Calculated properties

PbCd2S2Se in P3m1; PET-MAD-S 1.6 (machine-learned potential); formation energy: -0.66 eV/atom
InSc₅N₆ in P2/m; SevenNet-l3i5+D3(BJ) (machine-learned potential); formation energy: -1.73 eV/atom
GdSeO3Cl in Pnma; PBE+U; formation energy: -2.46 eV/atom
ordered Mg₀.₅Zn₀.₅O in Cm, ordering with Cm symmetry, 56% of pairs unlike; LAK (remark: doubtful: it includes the strain energy of another functional's geometry); formation energy: -2.38 eV/atom
Zn₂CaO₃ in C2; PBE; formation energy: -1.96 eV/atom
GaAuScY in P-42m; PET-OMAD-S (machine-learned potential); formation energy: -0.72 eV/atom
ScHF2 in P4/mmm; r2SCAN (remark: doubtful: it includes the strain energy of another functional's geometry); formation energy: -2.93 eV/atom
lithium orthoarsenate in I4/mmm; r2SCAN (remark: doubtful: it includes the strain energy of another functional's geometry); formation energy: -1.89 eV/atom [expt.: Li3AsO4 (Pmn21): formation enthalpy = -1702.4 kJ/mol, or -2.2055 eV/atom (298 K)]
PbSiC₂ in P3m1; PET-OMAD-S (machine-learned potential); formation energy: 0.86 eV/atom
SnTiPb₂O₆ in I4/m; PBEsol; formation energy: -1.91 eV/atom
WVS2Te2 in P-6m2; PET-OMat-S (machine-learned potential) (remark: doubtful: it includes the strain energy of another functional's geometry); formation energy: -0.45 eV/atom
NiCoSi₂ in Pmn2₁; LAK (remark: doubtful: it includes the strain energy of another functional's geometry); formation energy: -0.25 eV/atom
NaYZr2O6 in Amm2, started as Cm; optB88-vdW (remark: doubtful: it includes the strain energy of another functional's geometry); formation energy: -3.45 eV/atom
Sn2Si3C4Ge in R3m; r2SCAN (remark: doubtful: it includes the strain energy of another functional's geometry); formation energy: 0.39 eV/atom
lead metaantimonate in R3; PBE; formation energy: -0.89 eV/atom
ordered Si₀.₅Ge₀.₅ in R-3m; PET-OMAD-S (machine-learned potential); formation energy: 0.01 eV/atom
AlIn₂P₂As in Cm; PET-MAD-S 1.6+D3(BJ) (machine-learned potential); formation energy: -0.46 eV/atom
MoWC in P3m1; revPBE (remark: doubtful: it includes the strain energy of another functional's geometry); formation energy: -0.06 eV/atom
Zn₂CdMgO₄ in Cm; LDA (remark: doubtful: it includes the strain energy of another functional's geometry); formation energy: -1.73 eV/atom
Hg₂PI in P3m1; SevenNet-0 (machine-learned potential); formation energy: 0.07 eV/atom
Re₂AuCuO₈ in I-4; r2SCAN (remark: doubtful: it includes the strain energy of another functional's geometry); formation energy: -1.14 eV/atom
Ni₃PtFe₂Mn₂ in Amm2; PBE (remark: doubtful: it includes the strain energy of another functional's geometry); formation energy: -0.06 eV/atom
AlZn in Cmmm; r2SCAN (remark: doubtful: it includes the strain energy of another functional's geometry); formation energy: 0.11 eV/atom
PbSnBa₂O₆ in P4/mmm; r2SCAN; formation energy: -2.17 eV/atom